Computed values

Ti3GaC2 (P63/mmc), dilute Cr solute / DFT (r2SCAN) / ΔH_sol(Cr) 0.09 eV / dissolution energy of chromium at saturation 0.34 eV / V(cell with one Cr solute) − V(pristine cell) -3.9 Å3
Zr3N2 (R-3c, No. 167), Cr at infinite dilution / DFT-PBEsol / ΔH_sol(Cr) 2.34 eV / dissolution energy of chromium at saturation 2.34 eV / V(cell with one Cr solute) − V(pristine cell) -8.0 Å3